Relaxed structures from a DFT study of Mo at the coincidence interface of Ru(0001) with TiN(001)

They can include metastable forms and reference structures, such as a clean host or a free molecule. Learned potentials proposed many of the starting structures, and made any amorphous part.

A slab (MoN44Ru95Ti44), relaxed in r2SCAN with the first 38 atoms held:
184
Lattice="-2.7043 9.368 0 -10.8172 0 0 0 0 32.19" pbc="T T F"
N -4.201 0.799 12.841
Ti -6.295 1.341 12.812
Ti -3.885 2.95 12.849
N -5.932 3.42 12.803
Ti -7.97 3.885 12.824
Ti -5.561 5.494 12.841
N -7.658 6.037 12.838
N -5.207 7.596 12.832
Ti -7.274 8.098 12.827
N -9.36 8.602 12.834
Ti -2.168 0.465 12.855
N -8.354 1.766 12.853
N -1.807 2.53 12.89
N -10.05 4.297 12.887
Ti -1.456 4.745 12.945
N -3.506 5.061 12.86
Ti -9.691 6.379 12.852
N -11.797 6.827 12.91
Ti -3.165 7.312 12.892
Ti -11.395 8.887 12.901
N -2.778 9.357 12.914
Ti -10.409 2.086 12.95
Ru -7.976 2.171 14.945
Ru -5.228 7.061 14.946
Ru -3.906 0.036 14.987
Ru -2.406 2.287 15.001
Ru -9.383 4.516 14.982
Ru -3.836 4.66 14.959
Ru -7.951 6.779 14.987
Ru -9.302 9.159 14.955
Ru -5.298 2.245 15.125
Ru -6.622 4.506 15.125
Ru -3.728 9.281 15.093
Ru -10.725 6.883 15.151
Ru -2.468 6.917 15.277
Ru -12.013 9.252 15.31
Ru -10.657 2.24 15.373
Ru -11.979 4.565 15.367
N -2.115 0.433 6.516
N -6.3 1.29 6.502
N -10.481 2.141 6.518
N -3.836 2.989 6.509
N -8.023 3.844 6.506
N -1.38 4.692 6.52
N -5.559 5.545 6.503
N -9.744 6.398 6.513
N -3.098 7.245 6.52
N -7.282 8.101 6.501
N -11.465 8.955 6.518
Ti -0.028 0.012 6.684
Ti -4.201 0.859 6.662
Ti -8.398 1.716 6.674
Ti -1.742 2.567 6.683
Ti -5.93 3.415 6.655
Ti -10.116 4.267 6.681
Ti -3.462 5.118 6.676
Ti -7.658 5.971 6.661
Ti -11.831 6.822 6.683
Ti -5.184 7.671 6.668
Ti -9.379 8.53 6.667
N -4.209 0.861 8.631
Ti -6.301 1.29 8.648
N -8.392 1.712 8.649
N -5.93 3.416 8.622
Ti -5.557 5.542 8.648
N -7.65 5.971 8.631
N -5.19 7.674 8.642
Ti -7.281 8.099 8.648
N -9.373 8.526 8.64
N -0.027 0.012 8.661
Ti -2.118 0.436 8.665
Ti -10.481 2.136 8.675
N -1.746 2.567 8.664
Ti -3.837 2.986 8.656
Ti -8.022 3.848 8.653
N -10.112 4.266 8.663
Ti -1.378 4.697 8.676
N -3.466 5.121 8.652
Ti -9.741 6.398 8.662
N -11.831 6.823 8.659
Ti -3.099 7.254 8.673
Ti -11.465 8.947 8.672
Ti -4.198 0.841 10.708
Ti -8.398 1.725 10.736
Ti -5.926 3.42 10.7
Ti -3.467 5.104 10.739
Ti -7.655 5.994 10.707
Ti -5.185 7.647 10.725
Ti -9.378 8.551 10.721
Ti -0.03 0.018 10.756
N -2.116 0.431 10.782
N -6.299 1.293 10.754
N -10.481 2.141 10.818
Ti -1.742 2.575 10.769
N -3.837 2.98 10.771
N -8.021 3.852 10.761
Ti -10.118 4.257 10.772
N -1.377 4.691 10.819
N -5.56 5.54 10.761
N -9.743 6.401 10.78
Ti -11.83 6.812 10.755
N -3.097 7.245 10.801
N -7.282 8.101 10.755
N -11.467 8.955 10.803
Ru -5.228 0.674 17.148
Ru -6.583 7.727 17.12
Ru -7.891 0.668 17.223
Ru -2.513 0.669 17.177
Ru -6.586 2.997 17.207
Ru -3.876 3.026 17.187
Ru -7.927 5.329 17.175
Ru -5.229 5.383 17.164
Ru -9.262 7.673 17.159
Ru -3.89 7.7 17.215
Ru -9.244 3.031 17.273
Ru -10.595 5.374 17.3
Ru -2.55 5.352 17.302
Ru -11.973 7.711 17.34
Ru -10.643 0.678 17.357
Ru -1.199 3.007 17.353
Ru -5.225 2.232 19.333
Ru -2.551 2.223 19.35
Ru -6.572 4.576 19.335
Ru -3.902 4.571 19.339
Ru -7.92 6.918 19.323
Ru -5.248 6.921 19.318
Ru -9.267 9.25 19.332
Ru -6.586 9.255 19.312
Ru -7.919 2.227 19.355
Ru -10.625 2.254 19.396
Ru -11.984 4.59 19.392
Ru -9.269 4.58 19.372
Ru -10.615 6.923 19.38
Ru -2.533 6.924 19.375
Ru -11.967 9.269 19.391
Ru -3.899 9.254 19.377
Ru -10.632 0.675 21.505
Ru -7.923 0.674 21.514
Ru -5.222 0.674 21.477
Ru -2.536 0.681 21.5
Ru -9.277 3.018 21.526
Ru -6.573 3.013 21.487
Ru -3.878 3.023 21.507
Ru -1.179 3.004 21.502
Ru -10.629 5.358 21.524
Ru -7.921 5.362 21.488
Ru -5.231 5.364 21.495
Ru -2.532 5.36 21.503
Ru -11.989 7.701 21.517
Ru -9.27 7.703 21.496
Ru -6.574 7.706 21.482
Ru -3.881 7.692 21.492
Ru -7.924 2.239 23.643
Ru -5.227 2.232 23.647
Ru -9.272 4.585 23.645
Ru -6.58 4.571 23.647
Ru -3.882 4.584 23.646
Ru -10.633 6.924 23.643
Ru -7.925 6.917 23.637
Ru -5.241 6.911 23.646
Ru -9.277 9.264 23.645
Ru -6.594 9.254 23.644
Ru -10.637 2.25 23.659
Ru -2.526 2.245 23.652
Ru -11.987 4.569 23.65
Ru -2.515 6.918 23.654
Ru -11.974 9.256 23.654
Mo -3.878 9.262 23.683
Ru -10.622 0.675 25.701
Ru -7.921 0.671 25.69
Ru -5.231 0.67 25.689
Ru -2.534 0.674 25.703
Ru -9.281 3.034 25.692
Ru -6.575 3.01 25.691
Ru -3.882 3.031 25.691
Ru -1.168 3.01 25.693
Ru -10.64 5.359 25.687
Ru -7.922 5.36 25.689
Ru -5.244 5.351 25.691
Ru -2.507 5.352 25.685
Ru -11.983 7.697 25.693
Ru -9.278 7.696 25.686
Ru -6.58 7.696 25.691
Ru -3.877 7.692 25.701

A slab (MoN44Ru95Ti44), relaxed in r2SCAN with the first 38 atoms held:
184
Lattice="-2.7043 9.368 0 -10.8172 0 0 0 0 32.19" pbc="T T F"
N -4.201 0.799 12.841
Ti -6.295 1.341 12.812
Ti -3.885 2.95 12.849
N -5.932 3.42 12.803
Ti -7.97 3.885 12.824
Ti -5.561 5.494 12.841
N -7.658 6.037 12.838
N -5.207 7.596 12.832
Ti -7.274 8.098 12.827
N -9.36 8.602 12.834
Ti -2.168 0.465 12.855
N -8.354 1.766 12.853
N -1.807 2.53 12.89
N -10.05 4.297 12.887
Ti -1.456 4.745 12.945
N -3.506 5.061 12.86
Ti -9.691 6.379 12.852
N -11.797 6.827 12.91
Ti -3.165 7.312 12.892
Ti -11.395 8.887 12.901
N -2.778 9.357 12.914
Ti -10.409 2.086 12.95
Ru -7.976 2.171 14.945
Ru -5.228 7.061 14.946
Ru -3.906 0.036 14.987
Ru -2.406 2.287 15.001
Ru -9.383 4.516 14.982
Ru -3.836 4.66 14.959
Ru -7.951 6.779 14.987
Ru -9.302 9.159 14.955
Ru -5.298 2.245 15.125
Ru -6.622 4.506 15.125
Ru -3.728 9.281 15.093
Ru -10.725 6.883 15.151
Ru -2.468 6.917 15.277
Ru -12.013 9.252 15.31
Ru -10.657 2.24 15.373
Ru -11.979 4.565 15.367
N -2.115 0.434 6.516
N -6.299 1.29 6.502
N -10.48 2.142 6.518
N -3.836 2.989 6.51
N -8.023 3.845 6.506
N -1.379 4.692 6.52
N -5.559 5.545 6.503
N -9.744 6.399 6.513
N -3.099 7.245 6.52
N -7.282 8.102 6.501
N -11.465 8.955 6.518
Ti -0.028 0.013 6.684
Ti -4.201 0.86 6.661
Ti -8.398 1.716 6.674
Ti -1.743 2.567 6.682
Ti -5.929 3.415 6.655
Ti -10.116 4.267 6.681
Ti -3.462 5.118 6.676
Ti -7.658 5.971 6.661
Ti -11.831 6.822 6.683
Ti -5.185 7.671 6.668
Ti -9.378 8.53 6.667
N -4.208 0.861 8.631
Ti -6.301 1.29 8.649
N -8.392 1.712 8.649
N -5.929 3.416 8.622
Ti -5.556 5.542 8.648
N -7.65 5.972 8.631
N -5.189 7.674 8.641
Ti -7.281 8.1 8.648
N -9.373 8.526 8.64
N -0.027 0.012 8.661
Ti -2.118 0.436 8.665
Ti -10.481 2.136 8.674
N -1.746 2.568 8.664
Ti -3.837 2.987 8.656
Ti -8.022 3.848 8.653
N -10.112 4.267 8.662
Ti -1.377 4.697 8.676
N -3.466 5.121 8.652
Ti -9.741 6.398 8.662
N -11.831 6.822 8.659
Ti -3.099 7.254 8.673
Ti -11.465 8.948 8.671
Ti -4.198 0.841 10.709
Ti -8.398 1.725 10.736
Ti -5.926 3.421 10.7
Ti -3.467 5.105 10.739
Ti -7.655 5.995 10.707
Ti -5.185 7.648 10.725
Ti -9.379 8.551 10.721
Ti -0.029 0.018 10.756
N -2.116 0.431 10.781
N -6.299 1.293 10.754
N -10.481 2.142 10.818
Ti -1.742 2.575 10.769
N -3.837 2.98 10.771
N -8.021 3.852 10.761
Ti -10.118 4.257 10.772
N -1.377 4.691 10.819
N -5.56 5.54 10.761
N -9.743 6.402 10.78
Ti -11.83 6.813 10.754
N -3.097 7.245 10.8
N -7.282 8.101 10.755
N -11.467 8.955 10.803
Ru -6.584 7.727 17.113
Ru -7.892 0.668 17.227
Ru -5.226 0.675 17.151
Ru -2.515 0.673 17.176
Ru -6.586 2.997 17.206
Ru -3.876 3.026 17.187
Ru -7.926 5.33 17.176
Ru -5.229 5.386 17.166
Ru -9.262 7.673 17.158
Ru -3.892 7.699 17.213
Ru -9.245 3.032 17.276
Ru -10.596 5.375 17.299
Ru -2.55 5.354 17.303
Ru -11.974 7.712 17.34
Ru -10.642 0.681 17.358
Ru -1.2 3.009 17.354
Ru -5.224 2.234 19.336
Ru -6.57 4.579 19.334
Ru -3.902 4.572 19.342
Ru -7.919 6.92 19.322
Ru -5.244 6.921 19.324
Ru -9.265 9.251 19.331
Ru -6.583 9.26 19.317
Ru -7.919 2.229 19.356
Ru -2.554 2.223 19.355
Ru -10.623 2.253 19.401
Ru -11.984 4.594 19.391
Ru -9.269 4.58 19.37
Ru -10.616 6.925 19.378
Ru -2.538 6.926 19.379
Ru -11.97 9.273 19.396
Ru -3.899 9.255 19.364
Ru -10.64 0.675 21.514
Ru -7.92 0.681 21.508
Ru -5.223 0.678 21.478
Ru -2.526 0.685 21.5
Ru -9.271 3.015 21.52
Ru -6.574 3.019 21.487
Ru -3.877 3.022 21.51
Ru -1.183 3.014 21.498
Ru -10.63 5.359 21.519
Ru -7.921 5.366 21.487
Ru -5.228 5.363 21.498
Ru -2.532 5.363 21.503
Ru -11.989 7.698 21.512
Ru -9.271 7.704 21.49
Ru -6.579 7.705 21.479
Ru -3.878 7.704 21.494
Ru -7.924 2.239 23.649
Ru -5.228 2.235 23.648
Ru -11.992 4.583 23.65
Ru -9.274 4.582 23.637
Ru -6.581 4.577 23.643
Ru -3.876 4.581 23.646
Ru -10.628 6.922 23.641
Ru -7.927 6.926 23.633
Ru -5.231 6.919 23.633
Ru -9.278 9.264 23.633
Ru -6.581 9.259 23.631
Ru -10.636 2.239 23.663
Ru -2.525 2.237 23.656
Ru -2.527 6.928 23.657
Ru -11.986 9.269 23.658
Ru -3.877 9.266 23.659
Mo -10.634 0.676 25.695
Ru -7.895 0.679 25.695
Ru -5.223 0.678 25.689
Ru -2.559 0.683 25.695
Ru -9.257 3.044 25.697
Ru -6.588 3.022 25.695
Ru -3.867 3.01 25.698
Ru -1.191 3.03 25.697
Ru -10.634 5.353 25.685
Ru -7.923 5.36 25.687
Ru -5.233 5.362 25.689
Ru -2.524 5.373 25.697
Ru -11.972 7.681 25.693
Ru -9.288 7.706 25.68
Ru -6.567 7.695 25.68
Ru -3.89 7.674 25.693

A slab (MoN44Ru96Ti44), relaxed in r2SCAN with the first 38 atoms held:
185
Lattice="-2.7043 9.368 0 -10.8172 0 0 0 0 32.19" pbc="T T F"
N -4.201 0.799 12.841
Ti -6.295 1.341 12.812
Ti -3.885 2.95 12.849
N -5.932 3.42 12.803
Ti -7.97 3.885 12.824
Ti -5.561 5.494 12.841
N -7.658 6.037 12.838
N -5.207 7.596 12.832
Ti -7.274 8.098 12.827
N -9.36 8.602 12.834
Ti -2.168 0.465 12.855
N -8.354 1.766 12.853
N -1.807 2.53 12.89
N -10.05 4.297 12.887
Ti -1.456 4.745 12.945
N -3.506 5.061 12.86
Ti -9.691 6.379 12.852
N -11.797 6.827 12.91
Ti -3.165 7.312 12.892
Ti -11.395 8.887 12.901
N -2.778 9.357 12.914
Ti -10.409 2.086 12.95
Ru -7.976 2.171 14.945
Ru -5.228 7.061 14.946
Ru -3.906 0.036 14.987
Ru -2.406 2.287 15.001
Ru -9.383 4.516 14.982
Ru -3.836 4.66 14.959
Ru -7.951 6.779 14.987
Ru -9.302 9.159 14.955
Ru -5.298 2.245 15.125
Ru -6.622 4.506 15.125
Ru -3.728 9.281 15.093
Ru -10.725 6.883 15.151
Ru -2.468 6.917 15.277
Ru -12.013 9.252 15.31
Ru -10.657 2.24 15.373
Ru -11.979 4.565 15.367
Mo -6.036 8.952 4.982
N -2.138 0.41 6.442
N -7.257 8.123 6.417
N -6.345 1.336 6.525
N -10.483 2.144 6.507
N -3.854 3.033 6.534
N -8.029 3.852 6.501
N -1.371 4.686 6.516
N -5.538 5.501 6.529
N -9.74 6.397 6.502
N -3.05 7.198 6.55
N -11.465 8.955 6.498
Ti -4.311 1.026 6.6
Ti -7.685 5.933 6.649
Ti -5.078 7.508 6.606
Ti -9.438 8.533 6.647
Ti -10.785 0.009 6.663
Ti -8.406 1.756 6.68
Ti -1.717 2.607 6.669
Ti -5.957 3.456 6.674
Ti -10.114 4.268 6.687
Ti -3.434 5.077 6.697
Ti -11.817 6.782 6.691
N -0.031 0.005 8.646
Ti -2.129 0.428 8.585
N -4.219 0.872 8.647
N -5.937 3.42 8.638
N -7.647 5.979 8.621
Ti -7.267 8.109 8.572
N -9.369 8.533 8.624
Ti -6.313 1.282 8.665
N -8.401 1.722 8.654
Ti -10.496 2.111 8.673
N -1.748 2.56 8.654
Ti -3.833 2.985 8.682
Ti -8.027 3.865 8.666
N -10.112 4.267 8.667
Ti -1.373 4.678 8.689
N -3.459 5.118 8.669
Ti -5.56 5.544 8.675
Ti -9.723 6.424 8.662
N -11.821 6.814 8.664
Ti -3.09 7.263 8.692
N -5.177 7.661 8.657
Ti -11.464 8.949 8.666
Ti -0.031 0.018 10.749
Ti -4.197 0.838 10.733
Ti -8.401 1.724 10.738
Ti -5.929 3.417 10.706
Ti -3.464 5.106 10.746
Ti -7.657 6.004 10.7
N -7.279 8.106 10.727
Ti -9.379 8.551 10.713
N -2.12 0.426 10.753
N -6.296 1.292 10.756
N -10.482 2.142 10.816
Ti -1.742 2.567 10.762
N -3.838 2.974 10.777
N -8.023 3.852 10.766
Ti -10.119 4.256 10.775
N -1.375 4.691 10.824
N -5.56 5.546 10.768
N -9.742 6.401 10.78
Ti -11.826 6.813 10.757
N -3.097 7.245 10.803
Ti -5.186 7.658 10.752
N -11.467 8.954 10.8
Ru -6.585 7.727 17.114
Ru -7.894 0.668 17.226
Ru -5.227 0.674 17.151
Ru -2.515 0.671 17.174
Ru -6.587 2.996 17.206
Ru -3.876 3.025 17.189
Ru -7.927 5.328 17.175
Ru -5.229 5.385 17.168
Ru -9.263 7.673 17.159
Ru -3.893 7.7 17.211
Ru -9.245 3.03 17.276
Ru -10.596 5.374 17.3
Ru -2.551 5.354 17.303
Ru -11.975 7.712 17.338
Ru -10.643 0.678 17.354
Ru -1.201 3.008 17.351
Ru -5.225 2.231 19.335
Ru -6.572 4.578 19.334
Ru -3.902 4.571 19.341
Ru -7.919 6.918 19.322
Ru -5.245 6.922 19.324
Ru -9.267 9.25 19.332
Ru -6.583 9.258 19.319
Ru -7.921 2.227 19.357
Ru -2.554 2.221 19.355
Ru -10.623 2.251 19.401
Ru -11.985 4.591 19.39
Ru -9.27 4.578 19.371
Ru -10.618 6.924 19.379
Ru -2.537 6.925 19.381
Ru -11.971 9.272 19.397
Ru -3.899 9.254 19.365
Ru -10.64 0.672 21.511
Ru -7.921 0.674 21.514
Ru -5.224 0.674 21.478
Ru -2.528 0.676 21.506
Ru -9.276 3.017 21.526
Ru -6.573 3.018 21.485
Ru -3.879 3.02 21.505
Ru -1.18 3.015 21.503
Ru -10.63 5.359 21.521
Ru -7.923 5.362 21.488
Ru -5.23 5.363 21.497
Ru -2.532 5.358 21.501
Ru -11.985 7.698 21.518
Ru -9.271 7.701 21.494
Ru -6.58 7.703 21.482
Ru -3.883 7.702 21.5
Ru -10.636 2.237 23.65
Ru -7.924 2.237 23.641
Ru -5.229 2.232 23.643
Ru -2.527 2.236 23.644
Ru -11.99 4.578 23.65
Ru -9.277 4.58 23.644
Ru -6.579 4.577 23.644
Ru -3.879 4.578 23.64
Ru -10.629 6.922 23.646
Ru -7.928 6.92 23.639
Ru -5.231 6.919 23.637
Ru -2.527 6.92 23.648
Ru -11.985 9.264 23.647
Ru -9.278 9.261 23.639
Ru -6.583 9.259 23.637
Ru -3.88 9.262 23.645
Ru -10.633 0.67 25.685
Ru -7.928 0.672 25.688
Ru -5.223 0.673 25.686
Ru -2.528 0.675 25.687
Ru -9.283 3.016 25.69
Ru -6.575 3.016 25.686
Ru -3.88 3.015 25.688
Ru -1.168 3.013 25.686
Ru -10.637 5.358 25.689
Ru -7.926 5.357 25.687
Ru -5.23 5.356 25.688
Ru -2.521 5.359 25.685
Ru -11.986 7.697 25.686
Ru -9.279 7.698 25.687
Ru -6.577 7.698 25.686
Ru -3.877 7.703 25.685

A slab (MoN44Ru96Ti44), relaxed in r2SCAN with the first 38 atoms held:
185
Lattice="-2.7043 9.368 0 -10.8172 0 0 0 0 32.19" pbc="T T F"
N -4.201 0.799 12.841
Ti -6.295 1.341 12.812
Ti -3.885 2.95 12.849
N -5.932 3.42 12.803
Ti -7.97 3.885 12.824
Ti -5.561 5.494 12.841
N -7.658 6.037 12.838
N -5.207 7.596 12.832
Ti -7.274 8.098 12.827
N -9.36 8.602 12.834
Ti -2.168 0.465 12.855
N -8.354 1.766 12.853
N -1.807 2.53 12.89
N -10.05 4.297 12.887
Ti -1.456 4.745 12.945
N -3.506 5.061 12.86
Ti -9.691 6.379 12.852
N -11.797 6.827 12.91
Ti -3.165 7.312 12.892
Ti -11.395 8.887 12.901
N -2.778 9.357 12.914
Ti -10.409 2.086 12.95
Ru -7.976 2.171 14.945
Ru -5.228 7.061 14.946
Ru -3.906 0.036 14.987
Ru -2.406 2.287 15.001
Ru -9.383 4.516 14.982
Ru -3.836 4.66 14.959
Ru -7.951 6.779 14.987
Ru -9.302 9.159 14.955
Ru -5.298 2.245 15.125
Ru -6.622 4.506 15.125
Ru -3.728 9.281 15.093
Ru -10.725 6.883 15.151
Ru -2.468 6.917 15.277
Ru -12.013 9.252 15.31
Ru -10.657 2.24 15.373
Ru -11.979 4.565 15.367
Mo -5.556 5.544 4.811
N -2.112 0.425 6.515
N -6.3 1.3 6.501
N -10.479 2.143 6.521
N -3.804 2.944 6.544
N -8.062 3.812 6.541
N -1.383 4.696 6.513
N -9.738 6.396 6.508
N -7.312 8.149 6.532
N -11.464 8.956 6.521
Ti -5.922 3.388 6.554
Ti -3.437 5.102 6.568
Ti -7.68 5.992 6.554
N -3.06 7.277 6.552
Ti -5.185 7.7 6.567
Ti -0.015 0.016 6.69
Ti -4.201 0.859 6.674
Ti -8.407 1.716 6.681
Ti -1.74 2.558 6.689
Ti -10.116 4.25 6.683
N -5.557 5.546 6.675
Ti -11.828 6.842 6.684
Ti -9.379 8.541 6.674
N -4.207 0.861 8.635
N -5.927 3.412 8.614
Ti -8.004 3.872 8.645
N -3.46 5.12 8.643
Ti -5.556 5.542 8.595
N -7.656 5.976 8.623
N -5.187 7.679 8.634
Ti -7.272 8.069 8.648
N -9.372 8.527 8.642
N -0.025 0.009 8.664
Ti -2.113 0.437 8.67
Ti -6.304 1.294 8.655
N -8.392 1.717 8.652
Ti -10.481 2.138 8.682
N -1.746 2.569 8.666
Ti -3.843 3.016 8.657
N -10.108 4.267 8.663
Ti -1.375 4.698 8.674
Ti -9.742 6.4 8.659
N -11.833 6.823 8.659
Ti -3.113 7.237 8.664
Ti -11.463 8.945 8.679
Ti -4.199 0.841 10.707
Ti -8.394 1.723 10.735
Ti -5.924 3.416 10.723
N -5.558 5.542 10.747
Ti -7.657 5.995 10.735
Ti -9.374 8.553 10.718
Ti -0.031 0.02 10.755
N -2.116 0.423 10.779
N -6.297 1.301 10.752
N -10.479 2.143 10.82
Ti -1.745 2.574 10.764
N -3.838 2.983 10.771
N -8.017 3.854 10.759
Ti -10.119 4.256 10.768
N -1.381 4.695 10.813
Ti -3.457 5.106 10.769
N -9.735 6.399 10.776
Ti -11.827 6.816 10.75
N -3.097 7.243 10.8
Ti -5.185 7.657 10.75
N -7.28 8.101 10.756
N -11.467 8.955 10.805
Ru -6.584 7.728 17.115
Ru -7.894 0.67 17.226
Ru -5.226 0.675 17.151
Ru -2.515 0.673 17.175
Ru -6.586 2.999 17.204
Ru -3.875 3.027 17.189
Ru -7.926 5.331 17.175
Ru -5.229 5.387 17.169
Ru -9.262 7.674 17.159
Ru -3.893 7.701 17.212
Ru -9.245 3.032 17.275
Ru -10.596 5.376 17.299
Ru -2.55 5.356 17.304
Ru -11.975 7.714 17.339
Ru -10.642 0.68 17.355
Ru -1.201 3.01 17.352
Ru -5.225 2.235 19.335
Ru -6.571 4.582 19.335
Ru -3.902 4.575 19.342
Ru -7.919 6.922 19.323
Ru -5.245 6.926 19.326
Ru -9.267 9.254 19.331
Ru -6.583 9.262 19.32
Ru -7.92 2.231 19.356
Ru -2.553 2.225 19.357
Ru -10.623 2.254 19.401
Ru -11.984 4.594 19.392
Ru -9.269 4.582 19.371
Ru -10.617 6.928 19.379
Ru -2.537 6.928 19.383
Ru -11.97 9.276 19.397
Ru -3.899 9.258 19.364
Ru -10.64 0.678 21.512
Ru -7.921 0.679 21.514
Ru -5.224 0.68 21.479
Ru -2.528 0.682 21.506
Ru -9.276 3.022 21.526
Ru -6.574 3.023 21.486
Ru -3.879 3.025 21.506
Ru -1.179 3.02 21.504
Ru -10.63 5.365 21.522
Ru -7.923 5.367 21.489
Ru -5.23 5.369 21.498
Ru -2.531 5.364 21.502
Ru -11.985 7.704 21.519
Ru -9.272 7.707 21.495
Ru -6.58 7.708 21.483
Ru -3.883 7.708 21.5
Ru -7.924 2.243 23.641
Ru -5.229 2.239 23.644
Ru -2.528 2.242 23.645
Ru -9.277 4.586 23.644
Ru -6.579 4.584 23.645
Ru -3.879 4.584 23.64
Ru -10.629 6.929 23.647
Ru -7.929 6.926 23.64
Ru -5.231 6.925 23.638
Ru -2.528 6.927 23.649
Ru -11.985 9.27 23.648
Ru -9.278 9.268 23.64
Ru -6.583 9.265 23.637
Ru -3.88 9.268 23.646
Ru -10.636 2.243 23.651
Ru -11.99 4.584 23.651
Ru -10.633 0.677 25.687
Ru -7.928 0.68 25.689
Ru -5.223 0.68 25.687
Ru -2.529 0.682 25.689
Ru -9.283 3.023 25.691
Ru -6.575 3.022 25.688
Ru -3.881 3.022 25.689
Ru -1.169 3.02 25.688
Ru -10.637 5.366 25.69
Ru -7.927 5.365 25.688
Ru -5.231 5.363 25.69
Ru -2.521 5.366 25.686
Ru -11.987 7.704 25.688
Ru -9.279 7.705 25.689
Ru -6.578 7.705 25.687
Ru -3.878 7.71 25.686

A slab (MoN44Ru96Ti44, net moment 1.9 μB), relaxed in r2SCAN with the first 38 atoms held:
185
Lattice="-2.7043 9.368 0 -10.8172 0 0 0 0 32.19" pbc="T T F"
N -4.201 0.799 12.841
Ti -6.295 1.341 12.812
Ti -3.885 2.95 12.849
N -5.932 3.42 12.803
Ti -7.97 3.885 12.824
Ti -5.561 5.494 12.841
N -7.658 6.037 12.838
N -5.207 7.596 12.832
Ti -7.274 8.098 12.827
N -9.36 8.602 12.834
Ti -2.168 0.465 12.855
N -8.354 1.766 12.853
N -1.807 2.53 12.89
N -10.05 4.297 12.887
Ti -1.456 4.745 12.945
N -3.506 5.061 12.86
Ti -9.691 6.379 12.852
N -11.797 6.827 12.91
Ti -3.165 7.312 12.892
Ti -11.395 8.887 12.901
N -2.778 9.357 12.914
Ti -10.409 2.086 12.95
Ru -7.976 2.171 14.945
Ru -5.228 7.061 14.946
Ru -3.906 0.036 14.987
Ru -2.406 2.287 15.001
Ru -9.383 4.516 14.982
Ru -3.836 4.66 14.959
Ru -7.951 6.779 14.987
Ru -9.302 9.159 14.955
Ru -5.298 2.245 15.125
Ru -6.622 4.506 15.125
Ru -3.728 9.281 15.093
Ru -10.725 6.883 15.151
Ru -2.468 6.917 15.277
Ru -12.013 9.252 15.31
Ru -10.657 2.24 15.373
Ru -11.979 4.565 15.367
Mo -6.04 8.952 4.972
N -2.126 0.415 6.402
N -7.27 8.115 6.38
N -6.349 1.339 6.518
N -10.483 2.143 6.51
N -3.854 3.033 6.525
N -8.033 3.855 6.505
N -1.368 4.681 6.52
N -5.539 5.501 6.518
N -9.741 6.396 6.503
N -3.049 7.195 6.539
N -11.465 8.955 6.502
Ti -4.347 1.076 6.62
Ti -7.695 5.934 6.648
Ti -5.045 7.456 6.63
Ti -9.44 8.52 6.646
Ti -10.784 0.023 6.663
Ti -8.401 1.752 6.682
Ti -1.711 2.603 6.669
Ti -5.966 3.473 6.677
Ti -10.116 4.266 6.689
Ti -3.427 5.058 6.7
Ti -11.824 6.786 6.692
N -0.029 0.005 8.646
Ti -2.124 0.431 8.598
N -4.219 0.869 8.633
N -5.939 3.42 8.641
N -7.649 5.978 8.623
N -5.178 7.664 8.644
Ti -7.274 8.105 8.582
N -9.372 8.533 8.624
Ti -6.319 1.281 8.67
N -8.403 1.723 8.656
Ti -10.496 2.11 8.677
N -1.748 2.56 8.656
Ti -3.829 2.985 8.686
Ti -8.03 3.868 8.669
N -10.113 4.267 8.669
Ti -1.371 4.675 8.692
N -3.458 5.117 8.672
Ti -5.564 5.54 8.679
Ti -9.725 6.423 8.664
N -11.821 6.812 8.666
Ti -3.084 7.264 8.696
Ti -11.465 8.949 8.666
Ti -0.034 0.02 10.748
Ti -4.196 0.836 10.717
Ti -8.399 1.719 10.739
Ti -5.931 3.422 10.706
Ti -3.463 5.102 10.746
Ti -7.658 6.006 10.7
Ti -5.187 7.655 10.735
N -7.279 8.105 10.727
Ti -9.376 8.548 10.713
N -2.12 0.426 10.753
N -6.298 1.293 10.757
N -10.481 2.142 10.818
Ti -1.742 2.565 10.762
N -3.838 2.975 10.778
N -8.024 3.852 10.767
Ti -10.119 4.255 10.777
N -1.375 4.69 10.825
N -5.56 5.545 10.769
N -9.743 6.401 10.781
Ti -11.828 6.817 10.757
N -3.097 7.244 10.805
N -11.467 8.954 10.8
Ru -6.584 7.725 17.115
Ru -7.892 0.666 17.226
Ru -5.225 0.672 17.151
Ru -2.513 0.668 17.175
Ru -6.585 2.995 17.206
Ru -3.874 3.022 17.189
Ru -7.925 5.326 17.176
Ru -5.228 5.382 17.167
Ru -9.261 7.671 17.159
Ru -3.891 7.697 17.212
Ru -9.244 3.028 17.276
Ru -10.594 5.372 17.3
Ru -2.549 5.352 17.304
Ru -11.973 7.71 17.338
Ru -10.641 0.676 17.355
Ru -1.2 3.006 17.352
Ru -5.222 2.227 19.335
Ru -6.569 4.575 19.335
Ru -3.899 4.567 19.341
Ru -7.916 6.914 19.322
Ru -5.242 6.918 19.325
Ru -9.264 9.246 19.332
Ru -6.58 9.254 19.319
Ru -10.62 2.247 19.401
Ru -7.918 2.223 19.357
Ru -2.551 2.217 19.355
Ru -11.982 4.587 19.391
Ru -9.267 4.575 19.371
Ru -10.615 6.921 19.379
Ru -2.534 6.921 19.382
Ru -11.968 9.269 19.397
Ru -3.896 9.25 19.365
Ru -10.635 0.667 21.511
Ru -7.916 0.669 21.514
Ru -5.219 0.669 21.478
Ru -2.524 0.671 21.505
Ru -9.272 3.011 21.526
Ru -6.569 3.013 21.486
Ru -3.875 3.015 21.505
Ru -1.175 3.009 21.503
Ru -10.626 5.354 21.521
Ru -7.918 5.357 21.488
Ru -5.225 5.358 21.497
Ru -2.527 5.353 21.501
Ru -11.981 7.693 21.518
Ru -9.267 7.696 21.494
Ru -6.576 7.698 21.482
Ru -3.879 7.697 21.499
Ru -10.631 2.231 23.65
Ru -7.919 2.23 23.641
Ru -5.224 2.226 23.644
Ru -2.522 2.229 23.645
Ru -9.271 4.574 23.644
Ru -6.574 4.571 23.645
Ru -3.874 4.572 23.641
Ru -10.624 6.916 23.646
Ru -7.923 6.914 23.639
Ru -5.226 6.913 23.638
Ru -2.523 6.914 23.648
Ru -11.98 9.257 23.648
Ru -9.273 9.255 23.639
Ru -6.578 9.252 23.637
Ru -3.875 9.255 23.645
Ru -11.985 4.571 23.65
Ru -10.627 0.663 25.685
Ru -7.922 0.665 25.688
Ru -5.217 0.666 25.686
Ru -2.523 0.668 25.687
Ru -9.277 3.01 25.69
Ru -6.569 3.009 25.686
Ru -3.874 3.008 25.688
Ru -1.163 3.006 25.686
Ru -5.225 5.349 25.688
Ru -10.631 5.352 25.689
Ru -7.921 5.351 25.687
Ru -2.516 5.352 25.685
Ru -11.981 7.69 25.686
Ru -9.273 7.691 25.687
Ru -6.572 7.691 25.686
Ru -3.872 7.696 25.685
